First-principles data

Q: What does r2SCAN meta-GGA give for Ir$_{2}$Sc$_{2}$FeNa$_{3}$O$_{9}$ (P$\bar{6}$m2)?
A: The calculated band gap is 0.00 eV.

Task: estimate the r2SCAN meta-GGA result for Pd$_{6}$Fe$_{2}$B (Fm$\bar{3}$m).
Answer: net magnetic moment 0.00 μB/atom

Task: estimate the r²SCAN+U result for rhombohedral bismuth ferrite.
Answer: shear modulus 45 GPa and Young's modulus 119 GPa

Task: estimate the r2SCAN meta-GGA result for Ca$_{2}$BaO$_{3}$ (P3).
Answer: volume 16.6 Å³/atom

Q: What does r2SCAN meta-GGA give for Cs4Au3Sn (I-43m)?
A: The density is 5.37 g/cm³, the energy above competing phases is 52 meV/atom and the cohesive energy is 2.35 eV/atom.

Q: What does r²SCAN+rVV10 give for InSc$_{3}$Se$_{4}$ (C2/m)?
A: The density is 5.06 g/cm³, the energy above competing phases is 51 meV/atom, the cohesive energy is 4.94 eV/atom and the states at Fermi level is 0.33 per eV per atom.

Q: What does r2SCAN meta-GGA give for Zn$_{4}$Ge$_{4}$SbAs$_{7}$ (F$\bar{4}$3m)?
A: The bulk modulus is 62 GPa.

Task: estimate the r2SCAN meta-GGA result for RhPt3Zn4 (P4/mmm).
Answer: formation energy -0.59 eV/atom

Task: estimate the r2SCAN meta-GGA result for TbH$_{3}$ (terbium trihydride) (Pm$\bar{3}$n).
Answer: volume 8.8 Å³/atom

Q: What does r2SCAN meta-GGA give for SnInTe (R$\bar{3}$m)?
A: The density is 5.39 g/cm³, the energy above competing phases is 14 meV/atom and the cohesive energy is 2.95 eV/atom.

Q: What does r²SCAN+U give for FeMoO3 (C2/m)?
A: The largest atomic moment is 3.71 μB, the magnetisation is 0.38 T and the lead of parallel spins over the best other order is -223.4 meV per magnetic atom.

Task: estimate the r²SCAN+U result for Mn$_{2}$F$_{5}$ (Cmcm).
Answer: calculated least direct gap 0.93 eV

Q: What does r2SCAN meta-GGA give for Mg$_{3}$GeO$_{5}$ (Pmma)?
A: The formation energy is -2.61 eV/atom.

Task: estimate the r²SCAN+rVV10 result for WAu$_{2}$SiTe$_{5}$ (P1).
Answer: density 8.58 g/cm³, energy above competing phases 147 meV/atom, cohesive energy 3.68 eV/atom and states at Fermi level 0.33 per eV per atom

Task: estimate the r2SCAN meta-GGA result for V$_{3}$BO (Cmcm).
Answer: density 5.97 g/cm³, energy above competing phases 57 meV/atom, cohesive energy 5.86 eV/atom and states at Fermi level 0.36 per eV per atom

Task: estimate the r²SCAN+U result for ScCoNiZnO$_{5}$ (P3m1).
Answer: density 5.31 g/cm³ and energy above competing phases 160 meV/atom

Q: What does r2SCAN meta-GGA give for Ga$_{5}$Cu$_{3}$Ba (P2$_{1}$/m)?
A: The formation energy is -0.30 eV/atom.

Q: What does r²SCAN+rVV10 give for Co$_{2}$OBr$_{2}$ (Fddd)?
A: The formation energy is -0.71 eV/atom.

Task: estimate the r²SCAN+rVV10 result for Au$_{2}$MgS$_{2}$ (I4$_{1}$/a).
Answer: formation energy -0.47 eV/atom

Q: What does r²SCAN+rVV10 give for Ga2SiTe5 (P42/m)?
A: The calculated least direct gap is 0.59 eV.

Q: What does r²SCAN+rVV10 give for K$_{2}$Si$_{2}$O$_{5}$·10H$_{2}$O (C2)?
A: The volume is 8.2 Å³/atom.

Task: estimate the r2SCAN meta-GGA result for MnV$_{4}$ (I4/m).
Answer: calculated band gap 0.00 eV

Q: What does r²SCAN+U give for TiCrO$_{4}$ (Cc)?
A: The net magnetic moment is 0.33 μB/atom.

Task: estimate the r2SCAN meta-GGA result for Al$_{16}$Fe$_{7}$Nb$_{6}$ (Fm$\bar{3}$m) (element: Al).
Answer: mean screening shift of Al 2p3/2 0.34 eV